Within PBEsol+SOC, NaLaSn2O6 (space group No. 225) (at 12 GPa) (remark: doubtful: it includes the strain energy of another functional's geometry) is found to have an enthalpy relative to the P4/mmm structure of 71.85 meV/atom.
Within DFT (PBE), Mg2ZrTiO6 (space group No. 123) (at 5 GPa, started as Cmmm) is found to have an enthalpy relative to the P4/mmm structure of 0.000 meV/atom.
Within DFT (PBEsol), Ba2ZrSnO6 (space group P4/mmm) (at 8 GPa, started as Amm2) is found to have an enthalpy relative to the P4/mmm structure of 0.000 meV/atom.